Computed values

When germanium carbide (GeC) [P6$_{3}$/mmc] is calculated with PET-OMAD-S (machine-learned potential) (remark: doubtful: it includes the strain energy of another functional's geometry), the energy relative to the Imm2 structure is 437.0 meV/atom.
We ran DFT (PBE) on the sodium lanthanum zirconium oxide NaLaZr$_{2}$O$_{6}$ [I-42m] and found that its energy relative to the Imm2 structure is 16.50 meV/atom.
We ran DFT (PBEsol) on ordered Ba$_{0.5}$Ca$_{0.5}$ZrO$_{3}$ [Cmmm] (remark: doubtful: it includes the strain energy of another functional's geometry) and found that its energy relative to the Imm2 structure is 36.51 meV/atom.
We ran DFT-LDA on ordered Sn$_{0.5}$Ge$_{0.5}$ [F-43m] (remark: doubtful: it includes the strain energy of another functional's geometry) and found that its energy relative to the Imm2 structure is -33.24 meV/atom.
When tin monocarbide (SnC) [P-6m2] is calculated with r2SCAN meta-GGA (remark: doubtful: it includes the strain energy of another functional's geometry), the energy relative to the Imm2 structure is 590.4 meV/atom.
We ran GFN1-xTB (tight binding) on 3C-carborundum [F-43m] and found that its energy relative to the Imm2 structure is -475.4 meV/atom.
When zinc blende Si$_{0.5}$Ge$_{0.5}$ is calculated with DFT (PBEsol) (remark: doubtful: it includes the strain energy of another functional's geometry), the energy relative to the Imm2 structure is 6.45 meV/atom.
When the tin silicide SnSi$_{2}$ [P6/mmm] is calculated with DFT (PBEsol) (remark: doubtful: it includes the strain energy of another functional's geometry), the energy relative to the Imm2 structure is 238.1 meV/atom.
We ran rigid-ion Morse (force field) on zinc metasilicate (ZnSiO$_{3}$) [Imm2] (relaxed from the Cm phase) and found that its energy relative to the Imm2 structure is 0.00 meV/atom.
We ran DFT (PBE) on akimotoite (magnesium metasilicate) (remark: doubtful: it includes the strain energy of another functional's geometry) and found that its energy relative to the Imm2 structure is -141.3 meV/atom.